Simulation summary

Task: estimate the DFT-PBEsol result for Ti4N in Cmmm.
Answer: average DOS within approximately ±0.2 eV of the Fermi level 0.713 states/eV per atom, direction-averaged Drude plasma frequency 2.749 eV and mean ρ0 × λ over crystal directions 17.30 10⁻¹⁶ Ω m²

Task: estimate the rVV10 result for Ga2S2BrI in Pmm2 (remark: doubtful).
Answer: orientationally averaged effective hole mass (harmonic average) 0.477 m₀

Task: estimate the AM05 result for BeCd3Te4 in P3m1 (remark: doubtful: it includes the strain energy of another functional's geometry).
Answer: E_f -0.32 eV/atom

Q: What does DFT (LDA) give for Ca2AuPd in P4/mmm?
A: The calculated band-gap energy is 0.00 eV.

Q: What does DFT-HSE06 give for FrAsN2 in Fd-3m?
A: The calculated band-gap energy is 1.15 eV.

Task: estimate the DFT-PBEsol result for BaAsF in Cmcm (-2% biaxial strain in the (001) plane).
Answer: strain-induced change in total energy 6.298 meV per atom and average in-plane normal stress (+ tensile, − compressive) -2.258 GPa

Q: What does OFR2 give for Fe7Ga in I4/mmm (remark: doubtful: it includes the strain energy of another functional's geometry)?
A: The E_f is -0.05 eV/atom.

Task: estimate the GFN1-xTB (tight binding) result for GaAl3As2PSb in Pm.
Answer: average volume per atom 22.9 A^3/atom

Q: What does PET-MAD-S 1.6 (machine-learned potential) give for SnGe3Si6 in I-4m2 (-1% uniaxial strain along [110]) (remark: without LO-TO splitting)?
A: The highest phonon wavenumber at q = 0 (without LO–TO splitting) is 476 cm^-1.

Task: estimate the PET-OMat-S+D3(BJ) (machine-learned potential) result for CaZnGeS4 in I-4 (remark: without LO-TO splitting).
Answer: highest phonon wavenumber at q = 0 (without LO–TO splitting) 397 cm^-1

Q: What does HISS give for Rh2IrSb in I4/mmm (on the lattice of Rh2CoSb)?
A: The average DOS within approximately ±0.2 eV of the Fermi level is 0.761 states/eV per atom and the Fermi velocity averaged over the Fermi surface is 3.253 10⁵ m/s.

Task: estimate the HLE16 result for Ba2ScAuO6 in Fm-3m (remark: doubtful).
Answer: CBM effective mass 0.42 m₀